Calculated properties

- ZrPd₆Pt₂ (space group Immm): r2SCAN meta-GGA average nearest-neighbor distance around Pd (CN = 12) 2.796 Å
- Li₃H₃N₂ (space group Pm): N12 average volume per atom 8.0 Å^3/atom
- Sn₃Ge₄C (space group P3m1), +1% uniaxial strain along [0001]: PET-OMAD-S (machine-learned potential) average volume per atom 23.8 Å^3/atom
- RbAu₃Si (space group R3m), +1% biaxial strain in the (11-20) plane: DFT (PBEsol) lowest optical-branch frequency at the BZ center (negative for an imaginary mode) 15.22 cm-1